Computed values

compound; space group; case; theory; result
trigonal MgO3Zn2; P3m1; +2.4% uniaxial strain along [11-20]; r2SCAN meta-GGA; "lowest optical phonon at the zone centre (negative if imaginary) 57.31 cm⁻¹; mean electronic relative permittivity 3.730; long-wavelength refractive index (mean over directions) 1.931"
In7NAs3Sb3; R3m; -; MACE-MPA-0 (machine-learned potential); lowest optical phonon at the zone centre (negative if imaginary) 17.93 cm⁻¹
monoclinic C10H6B2F4N4; C2/m; at 6 GPa; rVV10; lowest optical phonon at the zone centre (negative if imaginary) 102.1 cm⁻¹
triclinic C22H4F8O2; P-1; -; rVV10; lowest optical phonon at the zone centre (negative if imaginary) 35.14 cm⁻¹